With ωB97M-V//ωB97X-D3(BJ), we obtain for the I⁻ + CFI dissociation channel of isolated CFI₂⁻ (remark: not checked against measurements) a fragmentation energy at 0 K of 0.88 eV.

With ωB97M-V//ωB97X-D3(BJ), we obtain for NH₂ elimination from gaseous AlCl(NH₂)⁺ yielding AlCl⁺ (remark: not checked against measurements) a fragmentation energy at 0 K of 4.42 eV.

Calculations on the splitting of a free, rearranged FeO₂⁺ ion into neutral FeO and a singly charged oxygen cation with ωB97M-V//ωB97X-D3(BJ) (remark: not checked against measurements; unsure, as CCSD(T) disagrees; spin-contaminated; lacks the spin-orbit correction) yield a fragmentation energy at 0 K of 8.26 eV.

With ωB97M-V//ωB97X-D3(BJ), we obtain for the ZrCl₄ + PH₃⁺ product channel in the gas-phase dissociation of ZrCl₄(PH₃)⁺ (remark: not checked against measurements) a fragmentation energy at 0 K of 0.53 eV.